Compound, System, Functional, Remark, Result
CH2CCCHCHCHCC/IrAl(110) with mixed Al/Ir termination, -, rev-vdW-DF2, this method missed its lab check, formation energy relative to CH4(g) and H2(g) 9.82 eV
SiI2CH3 adsorbed on Si-terminated tetragonal MoSi2(112), -, RPBE//rev-vdW-DF2, the same calculation in rev-vdW-DF2 missed its lab check, "formation energy relative to CH4(g), SiH4(g), HI(g) and H2(g) -1.50 eV"
CHCHCHCHCHO adsorbed on Cu(111), -, rev-vdW-DF2, this method missed its lab check, "formation energy relative to CH4(g), H2O(g) and H2(g) 6.66 eV"
O vacancy near the nitrided SiO2/4H-SiC interface (polar faces), "2.0 Å into the amorphous SiO2 from interface 1, the Si face, (0001), of 4H-SiC against nitrided SiO2, at a site bonded to 2 Si, Fermi level at the VBM of 4H-SiC, against O2 molecules", r2SCAN meta-GGA, one site in one model; probably a metastable form; not checked against measurements, defect formation energy in charge state +2 3.06 eV; defect formation energy in charge state +1 5.70 eV
an O vacancy holding one H in amorphous Ga-Zn oxide (Ga:Zn = 1:5), "mean over sites, Fermi level at the conduction band minimum, against ½O2 and ½H2", r2SCAN meta-GGA, "a learned potential made the glass; not checked against measurements; some of its traps are shallow in r2SCAN, and may ionise in a larger cell", formation energy in charge state -1 4.66 eV
oxygen vacancy (V_O) in a-InGaZnO4, "site-averaged (6 sites), O site coordinated by 3 In + 1 Ga, EF = E_CBM, reference ½O2", HSE06 hybrid DFT, "a learned potential made the glass; not checked against measurements; some of its traps are shallow in r2SCAN, and may ionise in a larger cell", formation energy in charge state 0 3.47 eV
CH3C(CH2)(CH3)N* on W(110), -, RPBE//rev-vdW-DF2, the same calculation in rev-vdW-DF2 missed its lab check, "formation energy relative to CH4(g), NH3(g) and H2(g) 2.91 eV"
Cl on O's site in amorphous In-Ga-Zn oxide (In:Ga:Zn = 1:1:2), "at an O site originally bonded to Zn at 1.98 Å, In at 2.11 Å, Zn at 2.13 Å, In at 2.21 Å, Fermi level at the conduction band minimum, against ½Cl2 and ½O2", DD-PBE0, a learned potential made the glass; not checked against measurements; one site in one model, formation energy in charge state +1 2.26 eV; formation energy in charge state -1 4.33 eV
O interstitial in an amorphous In-Zn mixed oxide (In:Zn = 5:1 by moles of metal), "at a site where it rests at charge 0 as a peroxide ion, with O bonded to In at 2.19 Å, In at 2.26 Å, In at 2.37 Å, and O bonded to In at 2.18 Å, Zn at 2.20 Å, In at 2.23 Å, Fermi level at the conduction band minimum, against ½O2", HSE06 (relaxed in HSE06), "a learned potential made the glass; not checked against measurements, and a related check on crystals missed; one site in one model; a lower form of another sort isn't counted", formation energy in charge state -1 0.51 eV
an interstitial O2 molecule in amorphous In-Ga oxide (In:Ga = 2:1), "mean over sites beside voids, Fermi level at the conduction band minimum, against O2 gas", HISS, "a learned potential made the glass; not checked against measurements, and a related check on crystals missed; without dispersion", formation energy in charge state 0 1.42 eV; formation energy in charge state -1 -0.01 eV; formation energy in charge state -2 -0.75 eV
F on O's site in amorphous In-Ga-Zn oxide (In:Ga:Zn = 1:4:1), "at an O site originally bonded to Ga at 1.90 Å, Ga at 1.90 Å, Ga at 1.92 Å, Fermi level at the conduction band minimum, against ½F2 and ½O2", DD-PBE0, a learned potential made the glass; not checked against measurements; one site in one model; may include the glass's own relaxation, formation energy in charge state +1 0.49 eV
CH3CH2CHC* on Ir(211), -, optB88-vdW//rev-vdW-DF2, the same calculation in rev-vdW-DF2 missed its lab check, formation energy relative to CH4(g) and H2(g) 2.31 eV
Si2 adspecies on the Si termination of CoSi2(111), -, rev-vdW-DF2, this method missed its lab check, formation energy relative to SiH4(g) and H2(g) -0.15 eV
interstitial O2 in a-InGaZnO with In:Ga:Zn = 1:1:4, "site next to a void, relaxing at q = 0 to triplet O2 with no O–metal bonds, Fermi level at the CBM, referenced to gas-phase O2", r2SCAN meta-GGA, "a learned potential made the glass; not checked against measurements, and a related check on crystals missed; without dispersion; one site in one model", formation energy in charge state 0 0.08 eV; formation energy in charge state -1 -0.46 eV
COOH adspecies on the Si termination of Mo3Si(110), -, optB88-vdW//rev-vdW-DF2, the same calculation in rev-vdW-DF2 missed its lab check, "formation energy relative to H2O(g), CH4(g) and H2(g) 1.30 eV"
"Cl-doped amorphous In-Ga-O (one Cl_O, In:Ga = 1:2)", "parent site O, CN = 3: Ga 1.82 Å, In 2.10 Å, In 2.21 Å, Fermi level: CBM, references: ½Cl2, ½O2", HISS, a learned potential made the glass; not checked against measurements; one site in one model, formation energy in charge state +1 1.84 eV